Simulation summary

Task: estimate the r²SCAN+rVV10 result for P63mc BeO(0001)B on P63/mmc MoS2(0001), fit 2.
Answer: ideal work of separation (W_sep) 0.585 J m-2, d_min (film–substrate) 2.25 Å and interface dipole potential step ΔV 0.407 eV

Q: What does r²SCAN+rVV10 give for the Im-3m Na(111)/P-3m1 PtSe2(0001) interface?
A: The ideal work of separation (W_sep) is 0.912 J m-2, the d_min (film–substrate) is 2.89 Å and the contact potential difference is -2.35 eV.